First-principles data

With r2SCAN meta-GGA, we obtain for the Zn_Cu-O_i pair in Cu (space group No. 225) (108-site supercell, 1.98 Å apart, sharing no host neighbours, O beside 5 Cu) a nearest O–Cu separation of 1.98 Å.